akimotoite (MgSiO$_{3}$) / GGA-PBEsol / calculated direct gap E$_{g}$,dir: 6.139 eV; vs lab value: MgSiO3 (enstatite, Pbca): band gap = 8.8 eV (300 K, normal-incidence specular reflectance)
Cu$_{2}$HgSiSeTe$_{3}$ in P1, No. 1 / GGA-PBEsol / average volume per atom: 26.4 Å^3/atom
C$_{12}$H$_{12}$I$_{4}$CuN$_{2}$ in P$\bar{1}$, No. 2 / BEEF-vdW / average volume per atom: 15.5 Å^3/atom
ordered Cd$_{0.2}$Hg$_{0.4}$Zn$_{0.4}$S in R3m, No. 160 / Stillinger-Weber (force field) / B$_{0}$: 81 GPa
ordered HgS$_{0.5}$Te$_{0.5}$ in Pmc2$_{1}$, No. 26 / DFT-LDA / average volume per atom: 29.1 Å^3/atom
Mo$_{3}$GaC$_{2}$ in P6$_{3}$/mmc, No. 194 / SOGGA / average volume per atom: 12.1 Å^3/atom
CdB$_{2}$O$_{4}$ in I4/m, No. 87, -3.6% strain applied along the [001] axis / GLLB-SC / m$_{e}$*: 0.67 m_e
CuGe in Immm / optB88-vdW / density of electronic states g(E) within roughly 0.2 eV on either side of the Fermi level: 0.328 states/eV per atom / ⟨v$_{F}$⟩: 8.070 10⁵ m/s